Simulation summary

compound  symmetry  theory  share of Tl s in the valence edge [%]
Na₄TlCl₅  C2/m, no. 12  r²SCAN+rVV10  34